DFT results

formula & case & functional & remark & initial-state O 1s core-level binding energy shift relative to the O average in the defect-free film [eV] & initial-state contribution to the O 1s binding energy shift, referenced to the same atom with no defect present [eV] \\
\hline
amorphous phase of InGaZnO$_{4}$ (270 K/ps quench) & O atom (bonded to 1 Ga and 3 Zn; 3.00 Å from the defect) at an O vacancy holding one H (charge +1; as H on metal; the missing O was bonded to 2 In and 2 Zn; nearest metals Zn at 2.0 Å, Zn at 2.0 Å, In at 2.1 Å, Zn at 3.2 Å and Ga at 3.3 Å) & r2SCAN & not checked against measurements; a learned potential made the glass; includes a lasting rearrangement of the glass; without the cell's charged background, about 0.2 eV higher per unit of positive charge; with the core hole its sign may differ & -0.09 & -0.04 \\